orthorhombic Sc2LuF9 (Cmmm, #65), Bi substitutional on Sc (Bi(Sc)), 1 in every 4 substituted by DFT-PBEsol -> lattice constant a 5.936 Å, lattice constant b 17.67 Å, lattice constant c 4.193 Å, mean distance from the doped site to its 6 nearest neighbours 2.228 Å, change in volume per atom 6.132 %
RbLiO (P63/mmc) by DFT (LDA) -> lattice constant a 3.411 Å, lattice constant c 8.526 Å, density 4.191 g/cm³, mean distance to the nearest neighbour 2.280 Å, shortest distance between two atoms 1.969 Å
monoclinic NiPdSi2 (P21/m, #11), Ga substitutional on Si (Ga(Si)) (8-fold site), doped with 12.5% gallium by DFT-PBE -> lattice constant a 5.500 Å, lattice constant b 3.348 Å, lattice constant c 6.004 Å, mean distance from the doped site to its 8 nearest neighbours 2.583 Å, change in volume per atom 0.952 %
orthorhombic NbZr2CN2 (Imm2, #44) by DFT-r2SCAN -> lattice constant a 3.229 Å, lattice constant b 4.561 Å, lattice constant c 9.699 Å
tetragonal NbOCl3 (P-421m, #113), N substitutional on O (N(O)), doped with 12.5% nitrogen by r2SCAN+D3(BJ) -> lattice constant a 10.87 Å, lattice constant c 3.874 Å, mean distance from the doped site to its nearest neighbour 1.914 Å, change in volume per atom -0.045 %
TaMnFe4 (P63mc), Hf substituting for Ta, 25% Hf by DFT-PBEsol -> lattice constant a 4.676 Å, lattice constant c 7.595 Å, mean distance from the doped site to its 16 nearest neighbours 2.783 Å, change in volume per atom 1.146 %
Ti3Al5 (Pmmm) by DFT-PBEsol -> lattice constant a 3.886 Å, lattice constant b 3.999 Å, lattice constant c 8.052 Å
TaS2, two-dimensional structure by DFT-PBEsol -> lattice constant a 3.297 Å, mean distance to the nearest neighbour 2.460 Å, height between the outermost atoms 3.118 Å, mean distance from S to its 3 nearest neighbours 2.460 Å
Fe2LaP2, (101) thin film, thickness ≈ 7 Å, indices referred to the ordered cell by DFT-PBEsol (remark: doubtful) -> lattice constant a 3.785 Å, lattice constant b 11.32 Å, mean distance to the nearest neighbour 2.343 Å, height between the outermost atoms 6.046 Å
rhombohedral MgGeO3 (R32, #155) by DFT-PBEsol -> lattice constant a 5.012 Å, lattice constant c 13.36 Å, density 4.966 g/cm³, mean distance to the nearest neighbour 1.933 Å, mean distance from Ge to its 6 nearest neighbours 1.927 Å [measured: MgGeO3 (ilmenite, R-3): density = 4.97 g/cm³]
InAl3C3 (P-6m2) by DFT-PBEsol -> lattice constant a 3.403 Å, lattice constant c 9.434 Å
trigonal HfGeTi2O8 (P3, #143), N substitutional on O (N(O)) (next to 1 Hf and 1 Ti), doped with 4.17% nitrogen by DFT-r2SCAN -> lattice constant a 5.933 Å, lattice constant c 9.722 Å, mean distance from the doped site to its 2 nearest neighbours 1.960 Å, change in volume per atom 0.698 %
Ba2SrTi3O9 (P4mm), Ga substituting for Ti (site 3 of 3), 1 in 6 by DFT-PBE -> lattice constant a 3.971 Å, lattice constant c 12.32 Å, mean distance from the doped site to its 5 nearest neighbours 2.007 Å, change in volume per atom -0.319 %
cubic Cu2Na (Fd-3m, #227) by DFT-r2SCAN -> lattice constant a 7.142 Å
triclinic NbSeSBr2 (P-1, #2) by PBE+D3(BJ) -> lattice constant a 6.566 Å, lattice constant b 6.606 Å, lattice constant c 7.336 Å, density 4.892 g/cm³, mean distance to the nearest neighbour 2.457 Å, mean spacing of the layers 6.554 Å
tetragonal Ti2ZrN3 (I4/mmm, #139) by DFT-r2SCAN -> lattice constant a 3.099 Å, lattice constant c 13.11 Å
orthorhombic TiHfSi4 (Amm2, #38) by DFT-PBEsol -> lattice constant a 3.599 Å, lattice constant b 3.583 Å, lattice constant c 13.88 Å
tetragonal ZnO (P42/mnm, #136), Cu substitutional on Zn (Cu(Zn)), doped with 6.25% copper by DFT-PBEsol -> lattice constant a 5.537 Å, lattice constant c 3.221 Å, mean distance from the doped site to its 4 nearest neighbours 1.989 Å, change in volume per atom 0.001 %
orthorhombic Si7C6Ge (Imm2, #44), In substitutional on Si (In(Si)) (site 3 of 4), doped with 7.14% indium by DFT-PBE -> lattice constant a 3.163 Å, lattice constant b 23.00 Å, lattice constant c 4.629 Å, mean distance from the doped site to its 4 nearest neighbours 2.199 Å, change in volume per atom 3.896 %
monoclinic ZrHfN2O (Cm, #8) by DFT-r2SCAN -> lattice constant a 13.69 Å, lattice constant b 3.265 Å, lattice constant c 8.175 Å, density 8.707 g/cm³, mean distance to the nearest neighbour 2.125 Å, β of the conventional cell 100.6 °
monoclinic Zn3S2Se (P21, #4) by DFT-r2SCAN -> lattice constant a 5.487 Å, lattice constant b 5.471 Å, lattice constant c 8.656 Å
orthorhombic AgNa4Cl5 (Immm, #71) by DFT-PBE -> lattice constant a 4.021 Å, lattice constant b 5.660 Å, lattice constant c 19.97 Å, density 2.756 g/cm³, mean distance to the nearest neighbour 2.821 Å, shortest distance between two atoms 2.816 Å
triclinic NiCoSi4 (P-1, #2) by DFT-PBEsol -> lattice constant a 3.769 Å, lattice constant b 6.531 Å, lattice constant c 6.535 Å
trigonal GaScYN3 (P3m1, #156), biaxially strained by -3% in the (0001) plane by DFT-PBE -> lattice constant a 3.170 Å, lattice constant c 7.891 Å
trigonal ZnHgCdTe3 (P3m1, #156), Bi substitutional on Hg (Bi(Hg)), at a (0001) biaxial strain of -2.4% (ordered structure's axes), site fraction 1/4 by DFT-PBEsol -> lattice constant a 4.386 Å, lattice constant c 11.61 Å, mean distance from the doped site to its 4 nearest neighbours 3.012 Å, change in volume per atom 3.351 %
Hf3Zr2S3Se7 (P3m1), Br substituting for S (site 3 of 3), 1 in 9 by r2SCAN+D3(BJ) -> lattice constant a 3.728 Å, lattice constant c 30.61 Å, mean distance from the doped site to its 3 nearest neighbours 2.834 Å, change in volume per atom 0.414 %
SrLiFeO3 (P2/m), F substituting for O (site 4 of 4), 8.33% F by DFT-PBEsol -> lattice constant a 5.959 Å, lattice constant b 3.458 Å, lattice constant c 7.806 Å, mean distance from the doped site to its 2 nearest neighbours 1.971 Å, change in volume per atom -0.233 %
GeSiO4 (C2221) by DFT-PBE -> lattice constant a 7.180 Å, lattice constant b 7.189 Å, lattice constant c 7.113 Å
monoclinic TiZr2GeO8 (Cm, #8), N substitutional on O (N(O)) (site 6 of 8), doped with 4.17% nitrogen by DFT-PBEsol -> lattice constant a 11.71 Å, lattice constant b 3.858 Å, lattice constant c 7.391 Å, mean distance from the doped site to its 3 nearest neighbours 2.096 Å, change in volume per atom 0.334 %
tetragonal BeLiAs (P4/nmm, #129) by DFT-PBEsol -> lattice constant a 3.728 Å, lattice constant c 6.179 Å, density 3.514 g/cm³, mean distance to the nearest neighbour 2.432 Å, shortest distance between two atoms 2.324 Å [measured: a = 3.749, c = 6.219 Å (ZrSiS type, single crystal, X-ray diffraction), density = 3.41 g/cm³ (ZrSiS type, single crystal)]
CdHgSTe (R3m) by DFT-r2SCAN -> lattice constant a 4.416 Å, lattice constant c 21.63 Å, density 6.444 g/cm³, mean distance to the nearest neighbour 2.623 Å, mean distance from Cd to its 4 nearest neighbours 2.720 Å
rhombohedral GeBiSbTe4 (R3m, #160) by r2SCAN+rVV10 -> lattice constant a 4.282 Å, lattice constant c 42.12 Å, density 6.806 g/cm³, mean distance to the nearest neighbour 2.992 Å, mean spacing of the layers 14.04 Å